r²SCAN run on BaBeAsH [P3m1, trigonal] finished: orientationally averaged electronic relative permittivity εr,∞ = 8.299, n_avg (long-wavelength limit, mean over directions) = 2.881
PBEsol run on LiMgPtBi [F-43m, cubic] finished: density = 9.949 g/cc, average nearest-neighbor distance = 2.868 Å, lattice parameter a = 6.624 Å, average of the 8 shortest interatomic distances from the Bi site = 2.868 Å
HSE06 run on 2H-SiC [P63mc], +4.5% shear strain between [1-100] and [0001] finished: theoretical electronic band gap = 3.1 eV [expt.: unstrained SiC (2H, P63mc): band gap = 3.33 eV]
r²SCAN+SOC run on TiVGe [P4/nmm, tetragonal] finished: cell volume per atom = 15 Å3/atom
HISS run on MgCdSc8Zr2 [I4/mmm, tetragonal], +1.6% isotropic strain within the (110) plane finished: theoretical electronic band gap = 0.0 eV
LDA run on SrZrSi2O7 [Cmcm, orthorhombic] (remark: doubtful: it includes the strain energy of another functional's geometry) finished: formation enthalpy = -3.3 eV atom⁻¹
DD-RSH-CAM run on KNaTiF6 [P312, trigonal], +2% isotropic strain within the (10-10) plane finished: theoretical min. direct gap = 12.64 eV
HSE06 run on Ba2AgCuP2 [P-6m2, hexagonal] finished: B0 = 57 GPa
PET-OMat-S (machine-learned potential) run on Ba4Pd4Te3Se [Imm2], +2% biaxial strain in the (010) plane finished: frequency of the lowest Γ-point optical mode (negative values denote imaginary frequencies) = 36.38 cm^-1
PET-OMat-S (machine-learned potential) run on TaIr2Cu [I4/mmm] finished: frequency of the lowest Γ-point optical mode (negative values denote imaginary frequencies) = 129.8 cm^-1
HSE06 run on HfPd5Zn [P4/mmm, tetragonal] finished: B0 = 146 GPa
rMS-RPBEl run on AgLaF4 [P4/mmm, tetragonal] finished: cell volume per atom = 17 Å3/atom
MACE-MPA-0 (machine-learned potential) run on La3MnSb [P4mm, tetragonal] finished: frequency of the lowest Γ-point optical mode (negative values denote imaginary frequencies) = 39.51 cm^-1
LDA run on TaNbTi2C2 [P3m1, trigonal] finished: DOS within ~0.2 eV of EF = 0.996 states/eV per atom
r²SCAN run on Sr2AlNbO6 [I4/m], -1.2% uniaxial strain along [110] (remark: doubtful) finished: frequency of the lowest Γ-point optical mode (negative values denote imaginary frequencies) = 20.70 cm^-1, orientationally averaged electronic relative permittivity εr,∞ = 4.237, n_avg (long-wavelength limit, mean over directions) = 2.058
SevenNet-0 (machine-learned potential) run on ScCo3Al2 [P4/mmm] finished: frequency of the lowest Γ-point optical mode (negative values denote imaginary frequencies) = 116.6 cm^-1